Calculated properties

We ran optB88-vdW on triclinic CaBr2Cl2 [P-1, No. 2] and found that its hole effective mass (harmonic mean over directions) is 1.462 m_e and its mixing energy relative to CaCl4 and CaBr4 in the P-1 structure is -0.172 meV per atom.

When orthorhombic RbMg3ZnPAs2 [Pmm2, No. 25] is calculated with DFT (LDA), the hole effective mass (harmonic mean over directions) is 0.695 m_e.

We ran DFT-r2SCAN on rhombohedral sodium strontium lithium chloride (NaSr2LiCl6) [R3, No. 146] and found that its hole effective mass (harmonic mean over directions) is 1.611 m_e.

When hexagonal KBrCl2 [P6_3/mmc, No. 194] is calculated with mTASK (remark: doubtful), the hole effective mass (harmonic mean over directions) is 3.042 m_e.

When ZnCdH2O2F2 [Pm] is calculated with PBEsol+D3(BJ), the hole effective mass (harmonic mean over directions) is 1.597 m_e.

We ran DFT (LDA) on orthorhombic La4O4TeS [Cmmm, No. 65] and found that its hole effective mass (harmonic mean over directions) is 0.597 m_e.

We ran DFT-r2SCAN on tetragonal magnesium cadmium beryllium telluride (MgCd2Be2Te5) [I-4m2, No. 119] and found that its hole effective mass (harmonic mean over directions) is 0.342 m_e.

When orthorhombic Al3NPAs [Imm2, No. 44] is calculated with LDA (VWN) (remark: doubtful), the hole effective mass (harmonic mean over directions) is 0.314 m_e.

We ran rVV10 on trigonal Bi4P2S3 [P-3m1, No. 164] (remark: doubtful) and found that its hole effective mass (harmonic mean over directions) is 0.410 m_e.

When trigonal zirconium manganese oxide (ZrMn2O6) [P-31m, No. 162] is calculated with DFT-PBEsol (remark: not the ground state), the hole effective mass (harmonic mean over directions) is 1.507 m_e and the largest local magnetic moment (spin contribution) is 2.490 Bohr magnetons.

We ran SOGGA on In4AlAsP4 [R3m] and found that its hole effective mass (harmonic mean over directions) is 0.151 m_e.

When triclinic ZnIn2S2Se2 [P1, No. 1] is calculated with DFT-r2SCAN, the hole effective mass (harmonic mean over directions) is 0.392 m_e.

We ran HSEsol+SOC on monoclinic SrCaZnTeO6 [Cm, No. 8] (remark: doubtful) and found that its hole effective mass (harmonic mean over directions) is 1.121 m_e.

We ran mTASK on orthorhombic In3Ga3SbAs5 [Pmm2, No. 25] and found that its hole effective mass (harmonic mean over directions) is 0.093 m_e.

We ran r²SCAN+rVV10 on rhombohedral InFBrI [R3m, No. 160] (remark: doubtful) and found that its hole effective mass (harmonic mean over directions) is 0.648 m_e.

We ran r²SCAN+SOC on monoclinic HgTlInSnI4 [Cm, No. 8] (remark: doubtful) and found that its hole effective mass (harmonic mean over directions) is 0.373 m_e.